With DD-RSH-CAM, we obtain for a native lithium interstitial in M-LiTa₃O₈ (remark: further charges may be stable) a trap level Et − Ev (+/0) of 5.67 eV and a donor ionization energy (+/0) of 0.54 eV.
With r2SCAN+rVV10, we obtain for a neutral nitrogen vacancy defect in C₁₄H₁₃N₅OZn (No. 2) (N-rich chemical potentials, position 2i, (x, y, z) = (0.09, 0.87, 0.09)) an E_form of -0.01 eV.
With DFT-r2SCAN, we obtain for the (021) surface plane of Ti₄InN (No. 63) (Ti termination above TiN, Ti and TiN and, on the other side, Ti termination above In) an average surface energy of 1.82 J/m² and an average tensile surface stress (τ11 + τ22)/2 of 1.7 N/m.
With r2SCAN with HSE06 band edges, we obtain for interstitial H in Bi2O2(SeO4) (Ccce) (in equilibrium with the phases into which the crystal would decompose) a defect formation energy at the valence band maximum (q = +1) of -1.00 eV and a defect formation energy at the valence band maximum (q = -1) of 3.63 eV.
With r2SCAN with HSE06 band edges, we obtain for an interstitial hydrogen atom in SrAu₂O₄ (No. 88) (in equilibrium with the host's decomposition products) a defect formation energy at mid-gap of 1.46 eV.
With r2SCAN+U, we obtain for the (110) surface plane of AgNi(CO₃)₂ (No. 15) (half a layer of O termination above half a layer of O and C) a surface energy of 0.45 J/m².
Calculations on V at infinite dilution in orthorhombic PdSe₂ with r2SCAN+rVV10 (remark: it replaces Pd) yield a heat of solution ΔH_sol at the solubility limit of 1.01 eV, a relaxation volume ΔV_rel of -1.6 Å³ per solute atom and an impurity magnetic moment of 2.2 μB.
With DFT-HSE06, we obtain for C on N's site next to interstitial O in beta-Si3N4 (P63/m) a complex binding energy for (C(N)-Oᵢ)²⁺ from C(N)⁺ + Oᵢ⁺ (positive means attraction) of 2.59 eV, a complex binding energy for (C(N)-Oᵢ)⁺ from C(N)⁺ + Oᵢ⁰ (positive means attraction) of 2.06 eV, a complex binding energy for (C(N)-Oᵢ)⁰ from C(N)⁰ + Oᵢ⁰ (positive means attraction) of 1.90 eV and a complex binding energy for (C(N)-Oᵢ)⁻ from C(N)⁻ + Oᵢ⁰ (positive means attraction) of 2.53 eV.
With r2SCAN with HSE06 band edges, we obtain for a substitutional cobalt impurity at the yttrium site in Y₂(CO₃)₃ (No. 199) (remark: further charges may be stable) an unpaired-electron count n_unp at a net charge of +3 of 3, an unpaired-electron count n_unp at a net charge of +2 of 2, an unpaired-electron count n_unp at a net charge of +1 of 1, an unpaired-electron count n_unp at a net charge of 0 of 0.00, an unpaired-electron count n_unp at a net charge of -1 of 3 and an unpaired-electron count n_unp at a net charge of -2 of 2.
Calculations on one strontium and one vanadium atom with their lattice sites swapped in SrV₃O₇ (No. 62) (charge: 0) with r2SCAN+U (remark: ends as another defect, in which an exchanged atom lies far from the site that it was given) yield a formation energy of a pair of neighbouring anti-site defects of 2.13 eV.
Calculations on PuSnBr₆ (No. 12) with r2SCAN+rVV10 yield a Pu–Br nearest-neighbor distance of 2.76 Å and a Sn–Br nearest-neighbor distance of 2.90 Å.
Calculations on the (11-21) surface of Sc3Ni2RhSn3 (P-62m) (ending in 2 Ni over 2 Sc) with DFT-r2SCAN yield a work function of 3.84 eV.
Calculations on the (101) surface of BaNiSn2Ge (I4mm) (ending in half a plane of Ba over Sn and Ge) with DFT-r2SCAN yield a work function of 2.64 eV.
Calculations on the (101) surface plane of Li₂SnS₃ (No. 15) (Li₂SnS₃ termination above Li₂SnS₃) with DFT-r2SCAN yield an outward shift δz of outer Sn atoms with respect to mid-slab of -0.20 Å.
Calculations on the (101) surface plane of RbBaPS₄ (No. 62) (Rb termination above 2 S, from the bulk band edges) with r2SCAN+rVV10 yield an ionization potential of 4.95 eV.
With r2SCAN with HSE06 band edges, we obtain for a selenium vacancy defect in ordered ZnSe₀.₂₅S₀.₇₅ (No. 160) (remark: further charges may be stable) a 0–0 transition energy for hole capture starting from charge state -2 of 2.30 eV, an E_rel (h⁺ capture at q = -2) of 0.44 eV, a ⟨ħω⟩ (h⁺ capture, initial q = -2) of 27 meV, a lower-bound Huang-Rhys factor for capture of a hole by the defect with charge -2 of 16.2, a classical hole capture barrier (q = -2) of 1.96 eV and an emission peak energy for radiative hole capture in charge state -2 of 1.86 eV.